DFT results

Compound	Space group	System	Functional	Remark	Result
the reaction Hf(HN(CH3)2)(N(CH3)2)CpN* → Hf(N(CH3)2)CpN* + HN(CH3)2* on Hf/N-terminated HfN(100)	-	-	rev-vdW-DF2	this method puts whole depositions too far uphill	ΔEr (each adsorbed species calculated separately) -0.36 eV
aqueous-phase hydrolysis of the Si-O linkage by H3O⁺ in the Si(OSiH3)2F-OSiH3 cluster representing SiO2	-	3 additional explicit water molecules, 1 M etchant, associative mechanism	ωB97M-V/SMD//B3LYP-D4	this method missed its lab check; probably too high, as the hydronium must stay beside the bond	electronic energy change from the separated reactants to transition state 3 (Si-O bond dissociation) 2.8 kJ/mol; electronic energy of the product complex relative to the isolated reactants -18.4 kJ/mol
one F atom replacing one O atom in amorphous In-Ga oxide (In:Ga atomic ratio 3:1)	-	parent site O, CN = 4: Ga 1.95 Å, In 2.14 Å, In 2.26 Å, In 2.45 Å, Fermi level: CBM, references: ½F2, ½O2	HSE06 (relaxed in HSE06)	a learned potential made the glass; not checked against measurements; one site in one model; includes a lasting rearrangement of the glass	E^f (q = +1) -1.24 eV
oxygen vacancy close to the interface between amorphous SiO2 and (-201) β-Ga2O3	-	1.7 Å into the β-Ga2O3 layer from interface 2, site with 3 gallium neighbours	r2SCAN	one site in one model; a nearby site is lower; a lower state of another sort isn't counted; not converged with the cell's size; the same calculation in HSE06 missed its lab check	defect transition energy (+2/0) measured upward from the top of the β-Ga2O3 valence band 2.01 eV
F/NH-terminated β-Si3N4(0001) (6.0 F/nm², 6.0 NH/nm²)	-	ligand transfer F* + GeCl4 → Cl* + GeFCl3, which hands Cl to a top Si atom (originally bonded to 3 N and 1 F), surface area of 1.50 nm² per cell	ωB97M-V//r²SCAN+rVV10	r2SCAN+rVV10 missed its lab check on barriers	forward activation barrier starting from the adsorbed reactant 2.58 eV; transition state energy with respect to the separated reactants 2.14 eV; transition-state energy relative to the adsorbed products 1.96 eV; max_(i<j) (Ej − Ei) along the reaction path, including desorption 2.58 eV
In3AlAs4	P-43m	Nb on Al's site, an ordered alloy	HSE06	-	minimum stable charge state 0.00 e
cubic InP (indium monophosphide)	F-43m, cubic	He interstitial at the (111) coherent twin boundary, rotational twin, charge state 0	PBEsol on rescaled r²SCAN geometries (VASP)	not checked against measurements	E_seg at the most favorable fault site, negative for attraction to the fault -0.168 eV
amorphous In-Zn oxide (In:Zn = 2:1)	-	O atom (bonded to 3 In at 2.07 to 2.09 Å), defect-free, quenched sample 7	LAK on r²SCAN geometries	such values missed their lab check; a learned potential made the glass	nuclear quadrupole coupling constant C_Q of ¹⁷O 3.99 MHz